Measurements on Fe (γ (fcc), Fm-3m) find an ordered moment of 0.7 μB (for Fe, approximate, metastable γ-Fe at low temperature). Calculations on hexagonal iron [P6/mmm] with PBEsol (remark: doubtful) yield a density of states N(E) averaged over approximately EF ± 0.4 eV of 1.211 states/eV per atom, a spin polarization P close to the Fermi level of 22.21 % and a largest single-site spin moment (m_max) of 1.312 μ_B.

Calculations on a platinum dopant on a copper site in cubic CuIrMo₆ [Pm3̄] (1 of 4 replaced) with r2SCAN yield a unit-cell parameter a of 4.941 Å, an average bond length at the dopant site (12 nearest neighbors) of 2.808 Å and a lattice volume change on a per-atom basis of 0.713 %.

With r2SCAN, we obtain for hexagonal PtSc₆Se₂(101̄0) surface [P6̄2m] (12.9 Å thick) a surface energy of 0.70 J/m2.

Calculations on a (100) slab of CuAu₅ (≈10 Å thick, Au → Pd substitution at the outermost Au sites) with BEEF-vdW yield a work function φ of 5.16 eV.

With PET-OMat-S (machine-learned potential), we obtain for monoclinic TiZrSiGe [Pm] a heat of formation of -0.74 eV atom⁻¹.

With r2SCAN, we obtain for tetragonal Al₅Rh₄Ru(110) surface [P4/mmm] (8.4 Å thick) a surface energy of 2.24 J/m2.

Calculations on tetragonal Au₂Ti(101) surface [I4/mmm] (12.7 Å thick) with HSE06 yield a magnetic moment of 0.42 Bohr magnetons per atom.

With PBEsol, we obtain for cubic Zn₂AgSc [F4̄3m] a lowest q = 0 optical phonon frequency ν_opt (minus sign if imaginary) of 120.6 cm^-1.

With r2SCAN, we obtain for Sc2MnCo3 [P-3m1] a magnetic moment of 0.79 Bohr magnetons per atom.

With HSE12s, we obtain for orthorhombic AlGaLa₂Si₄ [Amm2] (remark: doubtful) an E_mix (ref. La₂GaAl₅ and La₂GaSi₅, both Amm2) of -9.420 meV/atom.

Calculations on orthorhombic RuMo₂Nb₃ [Cmmm] with PBEsol yield a mean atomic volume of 16.0 Å³ per atom.

Calculations on the neutral magnesium vacancy in rhombohedral In₂MgGeO₆ [R3] (relative to the pure elements, supercell of 40 atoms) with HSE06 (remark: doubtful: it includes the strain energy of another functional's geometry) yield a defect formation enthalpy ΔHf of 9.72 eV.

With r2SCAN, we obtain for Hf2Nb2C3 [P-1] a density of states N(E) averaged over approximately EF ± 0.4 eV of 0.307 states/eV per atom.

With rVV10, we obtain for a two-dimensional crystal of monoclinic ordered Hf₀.₆Zr₀.₄Se₂ [C2/m] (layer count 2) a cleavage energy of 0.43 J/m2.

Calculations on a carbon dopant on a nitrogen site (site 2 of 3) in hexagonal VNb₄N₅ [P6̄m2] (1 of 20 replaced) with r2SCAN yield a unit-cell parameter a of 2.923 Å, a cell length c of 14.13 Å, an average bond length at the dopant site (6 nearest neighbors) of 2.216 Å and a lattice volume change on a per-atom basis of 0.238 %.

Calculations on N substituting for C in YScCS [R3m] (1 in 13) with HSE06 yield a theoretical maximum gap around the Fermi energy of 0.377 eV and a theoretical electronic gap between occupied and empty levels of 0.000 eV.